Calculations on MoSi2-type AlCr2 (+1% uniaxial strain along [001]) with r2SCAN+rVV10 yield an electronic density of states near the Fermi level (within about 0.2 eV) of 0.768 states/eV per atom, an average electron speed at the Fermi level of 3.086 10⁵ m/s, an energy relative to the unstrained structure of 0.862 meV atom⁻¹ and a uniaxial stress σ (positive in tension) of 2.441 GPa.
Calculations on NiCo3 (P4/mmm) with HSE06 yield an electronic density of states near the Fermi level (within about 0.2 eV) of 0.385 states/eV per atom, a spin polarization near the Fermi level of -48.03 % and a maximum local spin moment of 1.969 μB.
Calculations on Sc2Ir3Pb2 (R3m) with optB88-vdW yield an electronic density of states near the Fermi level (within about 0.2 eV) of 0.386 states/eV per atom.
With PBEsol+SOC, we obtain for ZnPt4Ru (P4/mmm) an electronic density of states near the Fermi level (within about 0.2 eV) of 0.831 states/eV per atom.
Calculations on NiAg2Cu2Al5 (Cm) with LDA yield an electronic density of states near the Fermi level (within about 0.2 eV) of 0.241 states/eV per atom.
Calculations on In3Ni2Co (P4/mmm) with r2SCAN+SOC yield an electronic density of states near the Fermi level (within about 0.2 eV) of 0.454 states/eV per atom, a maximum local spin moment of 1.304 μB and a largest orbital moment magnitude on any atom of 0.052 μB.
Calculations on BiIn (P-6m2) with rev-vdW-DF2 (remark: doubtful: the k-mesh, or the interpolation on it, may be too coarse) yield an electronic density of states near the Fermi level (within about 0.2 eV) of 0.542 states/eV per atom.
Calculations on AlCuTi4 (P4/mmm) with LDA yield an electronic density of states near the Fermi level (within about 0.2 eV) of 0.918 states/eV per atom.